With r2SCAN meta-GGA, we obtain for tetragonal KPd2P2 in I4/mmm, tetragonal (without spin polarization) a formation energy from the elements of -0.50 eV atom⁻¹. With HSE06 hybrid DFT, we obtain for monoclinic gallium sesquitelluride (Ga2Te3) in Cc, monoclinic a calculated smallest direct gap of 1.54 eV. With HSE06 hybrid DFT, we obtain for monoclinic PtTeCl in P21/c, monoclinic a calculated band gap of 1.53 eV. With r2SCAN+U+rVV10, we obtain for HT-lithium cobalt dioxide a calculated band gap of 2.86 eV. Calculations on monoclinic FeVO(PO4) in C2/c, monoclinic with r2SCAN+U yield a calculated smallest direct gap of 1.02 eV. Calculations on orthorhombic Ta3Nb2B6 in Amm2, orthorhombic with DFT (PBE) yield a net spin moment of 0.00 μB per atom. Calculations on ScNiSi2 in Cmcm with DFT (PBE) yield a formation energy from the elements of -0.68 eV atom⁻¹. Calculations on rhombohedral tin hexathiohypodiphosphate (Sn2P2S6) in R-3, rhombohedral (start: r²SCAN) with GW (G₀W₀@r2SCAN) yield a calculated band gap of 2.38 eV. Calculations on Cs2VBr4 in Imma with r2SCAN+U yield a cell volume per atom of 37.8 Å3/atom. Calculations on LiGeBO4 in I-4 with DFT (PBE) yield a net spin moment of 0.00 μB per atom. With DFT (PBE), we obtain for orthorhombic lithium trifluoroberyllate (LiBeF3) in Ibam, orthorhombic a D_calc of 1.91 g/cm³, a decomposition energy (negative if stable) of 3 meV/atom and a cohesive energy (E_coh) of 4.92 eV atom⁻¹. With r2SCAN meta-GGA, we obtain for orthorhombic ordered NiSn0.2Ge0.2Si0.6 in Cmc21, orthorhombic a D_calc of 7.10 g/cm³, a cohesive energy (E_coh) of 4.79 eV atom⁻¹ and a DOS(EF) of 0.27 per eV per atom. Calculations on hexagonal Y2PdSi3 in P6/mmm, hexagonal with DFT (PBE) yield a D_calc of 5.22 g/cm³, a decomposition energy (negative if stable) of -57 meV/atom, a cohesive energy (E_coh) of 5.21 eV atom⁻¹ and a DOS(EF) of 0.39 per eV per atom. Calculations on ErV2Ga4 in I4/mmm with DFT (PBE) yield a D_calc of 7.97 g/cm³, a decomposition energy (negative if stable) of -20 meV/atom and a DOS(EF) of 0.53 per eV per atom. Calculations on monoclinic BeGa2O4 in Pm, monoclinic with HSE06 hybrid DFT yield a calculated band gap of 4.23 eV. With r2SCAN+U, we obtain for tetragonal Cs3Tl4Fe2F11 in I4/mmm, tetragonal a D_calc of 6.34 g/cm³. Calculations on CsRbH2 in R-3m (gap: HSE06, wavelength: 589, thickness: 500) with r2SCAN+rVV10 with independent particles and HSE06's gap, where absorption reaches 1 per μm (remark: by direct transitions alone, 0.05 eV above the indirect gap) yield a photon energy at which the absorption coefficient reaches 1 μm⁻¹ of 3.46 eV. Calculations on orthorhombic beryllium chromite (BeCr2O4) in Pnma, orthorhombic with r2SCAN+U yield a cell volume per atom of 9.1 Å3/atom. Calculations on Zr2Fe3Sn in R-3m with DFT (PBE) yield a cell volume per atom of 16.3 Å3/atom. Calculations on trigonal BaBeAsH in P3m1, trigonal with the learned potential PET-MAD, at its own relaxed structure and not DFT's yield a volume after relaxation with a machine learning potential of 18.44 Å3/atom, a formation energy from a machine learning potential at its own optimized geometries of -0.841 eV atom⁻¹ and a formation energy with respect to competing phases, with relaxations and energies from the same ML interatomic potential of -33 meV/atom. With r2SCAN meta-GGA, we obtain for tetragonal KAlTe2 in I4/mcm, tetragonal a net spin moment of 0.00 μB per atom. Calculations on orthorhombic NaPbBrF2 in Cmcm, orthorhombic with r2SCAN+rVV10 yield a cell volume per atom of 19.7 Å3/atom. With HSE06 hybrid DFT, we obtain for LiBaSb in F-43m a calculated band gap of 2.10 eV. With r2SCAN meta-GGA, we obtain for Na2CrMn3P3 in C2/c a D_calc of 3.71 g/cm³, a decomposition energy (negative if stable) of 34 meV/atom and a cohesive energy (E_coh) of 3.43 eV atom⁻¹. With r2SCAN+rVV10, we obtain for BiAuSe2 in R-3m a D_calc of 7.40 g/cm³ and a cohesive energy (E_coh) of 3.09 eV atom⁻¹. With r2SCAN meta-GGA, we obtain for cubic MgWRh6 in Fm-3m, cubic a net spin moment of 0.00 μB per atom. Calculations on RbSrCl3 in I4/mcm with r2SCAN+rVV10 yield a formation energy from the elements of -2.64 eV atom⁻¹. Calculations on rhombohedral NaAu3Hf3O8 in R-3m, rhombohedral with HSE06 hybrid DFT yield a calculated smallest direct gap of 3.50 eV. With diffusion Monte Carlo on cohesion (with LDA's fixed nodes, against r2SCAN), we obtain for orthorhombic Ba6Mg7H26 in Immm, orthorhombic a diffusion Monte Carlo correction to the cohesive energy of -0.01 eV atom⁻¹. With r2SCAN meta-GGA, we obtain for monoclinic K3Cu8Se6 in C2/m, monoclinic a formation energy from the elements of -0.56 eV atom⁻¹. With r2SCAN meta-GGA, we obtain for monoclinic Ba2GdAlO5 in P21/m, monoclinic a net spin moment of 0.00 μB per atom. Calculations on monoclinic CsBiSe2 in C2/c, monoclinic with HSE06 hybrid DFT yield a calculated band gap of 2.21 eV.